Simulation summary

r2SCAN run on AlIn₂Sb₃ [Pmmn, No. 59], (100) face, 5.0 Å film (remark: doubtful: it includes the strain energy of another functional's geometry) finished: surface energy = 0.27 J/m^2
r²SCAN+SOC run on Ba2SnTe3 [P-3m1], (11-20) surface, 7.1 Å film (remark: doubtful: it includes the strain energy of another functional's geometry) finished: surface energy = 0.52 J/m^2
PBEsol run on Ta₃O₇F [Cmmm, No. 65], (010) face, 5.3 Å film finished: surface energy = 1.47 J/m^2
r²SCAN+rVV10 run on MgSO₄ [I4₁/amd, No. 141], (110) face, 7.0 Å film finished: surface energy = 0.73 J/m^2
PBEsol run on ordered Mg₀.₂Hg₀.₈Se₀.₂Te₀.₈ [Imm2, No. 44], (010) face, 4.6 Å film finished: surface energy = 0.19 J/m^2
HSE06 run on TiLu₂O₅ [Cmcm, No. 63], (001) face, 10.3 Å film finished: surface energy = 1.42 J/m^2
WC run on Sc₃P₂ [Pnma, No. 62], (010) face, 7.5 Å film (remark: doubtful: it includes the strain energy of another functional's geometry) finished: surface energy = 1.82 J/m^2
PET-OMat-S (machine-learned potential) run on Fe4Co4PtNi [Amm2], (010) surface, 5.4 Å film finished: surface energy = 2.37 J/m^2
PBEsol run on Cd4ZnS5 [R3m], (11-20) surface, 6.1 Å film finished: surface energy = 0.45 J/m^2
PBEsol run on Al₂NP [Cm, No. 8], (010) face, 6.9 Å film finished: surface energy = 1.04 J/m^2
PBEsol+U run on VZnInF₆ [P312, No. 149], (11-20) face, 10.7 Å film (remark: doubtful: it includes the strain energy of another functional's geometry) finished: surface energy = 0.26 J/m^2
r2SCAN run on FeZrSb [P6₃mc, No. 186], (11-20) face, 10.8 Å film finished: surface energy = 1.33 J/m^2
HSE06 run on AlGaZn₂La [Imm2, No. 44], (100) face, 10.5 Å film (remark: doubtful: it includes the strain energy of another functional's geometry) finished: surface energy = 1.27 J/m^2
r²SCAN+SOC run on CuYP [I4₁md, No. 109], (110) face, 5.5 Å film finished: surface energy = 1.39 J/m^2
r2SCAN run on Ba2Pt3Zn6 [P-62m], (10-10) surface, 6.8 Å film finished: surface energy = 0.69 J/m^2
GAM run on Ta₃As [I-4, No. 82], (110) face, 14.5 Å film (remark: doubtful: it includes the strain energy of another functional's geometry) finished: surface energy = 2.25 J/m^2
HISS run on ZrPdIn2 [Cmcm], (001) surface, 6.9 Å film (remark: doubtful: it includes the strain energy of another functional's geometry) finished: surface energy = 1.63 J/m^2
HISS+SOC run on Mg2Zn3Se2Te3 [R3m], (11-20) surface, 6.4 Å film (remark: doubtful: it includes the strain energy of another functional's geometry) finished: surface energy = 0.37 J/m^2
r2SCAN run on epsilon1-Cu3Ge [Pmmn], (001) surface, 13.5 Å film finished: surface energy = 1.04 J/m^2
PBEsol run on MgZnTe2 [Pna21], (010) surface, 17.7 Å film finished: surface energy = 0.30 J/m^2
HSE06 run on Mg₃Se₂Te [Cc, No. 9], (010) face, 6.5 Å film finished: surface energy = 0.43 J/m^2
HSE12s run on BiY₄Te₃ [I4/mmm, No. 139], (100) face, 9.2 Å film (remark: doubtful: it includes the strain energy of another functional's geometry) finished: surface energy = 0.41 J/m^2
PET-OMat-S (machine-learned potential) run on Ru3RhCo3 [R3m], (11-20) surface, 6.5 Å film finished: surface energy = 2.47 J/m^2
SevenNet-l3i5 (machine-learned potential) run on Ni₂ScSb [P6₃/mmc, No. 194], (10-10) face, 10.9 Å film finished: surface energy = 1.57 J/m^2